the transfer of one hydrogen atom from adsorbed CH3CC to the Mo/N-terminated β-Mo2N(001) surface to leave adsorbed CH2CC was studied in rev-vdW-DF2 (remark: not checked against measurements; the program warned about an electronic state), where its energy change of the surface reaction, each species adsorbed on its own equals -0.43 eV.
the reaction O2* → 2 O* on Rh(111) precovered with 1.9 (Cp) per nm² (1.57 nm² cell) was studied in optB88-vdW//rev-vdW-DF2 (remark: not checked against measurements), where its energy change of the surface reaction, each species adsorbed on its own equals -2.52 eV.